Calculated properties

PET-MAD-S 1.6 (machine-learned potential) gives monoclinic In4NP2Sb (Pm) a mean atomic volume of 24.8 A^3/atom.

optB88-vdW gives Mg3Pt2Sn2 (R-3m) a density of states within about 0.2 eV of the Fermi energy of 0.275 states/eV per atom.